Calculated properties

formula & space group & case & method & remark & result \\
\hline
NiSi & Pnma & Sb on Ni's site & r²SCAN + defect scattering theory & not checked against measurements & direction-averaged residual resistivity per atomic percent in the dilute limit 23.1 μΩ cm per at.%; residual resistivity increase per at.% of defects along [100], dilute limit 15.9 μΩ cm per at.%; Δρ$_{0}$,b/c in the dilute limit 25.4 μΩ cm per at.%; Δρ$_{0}$,c per at.% in the dilute limit 28.1 μΩ cm per at.% \\
CuAl & C2/m & interstitial Al, having pushed one Cu off its site, cell with β = 125° & LAK + defect scattering theory & not checked against measurements; less reliable, as a host atom has left its site & direction-averaged residual resistivity per atomic percent in the dilute limit 6.65 μΩ cm per at.% \\
wolfram (W) & Im$\bar{3}$m & substitutional Au dopant & LAK + defect scattering theory & - & residual resistivity increase per at.% of defects, dilute limit 15.8 μΩ cm per at.% \\
molybdenum (Mo) & Im$\bar{3}$m & substitutional Se dopant & RPBE + defect scattering theory & - & residual resistivity increase per at.% of defects, dilute limit 8.09 μΩ cm per at.% \\